formula & symmetry & system & functional & E$_{vac}$ − E$_F$ [eV] \\
\hline
Sc$_3$Rh$_3$GeAs$_2$ (0001) & P$\bar{6}$2m & Rh$_3$As$_2$-terminated, with Sc$_3$Ge beneath & DFT (r2SCAN) & 5.39 \\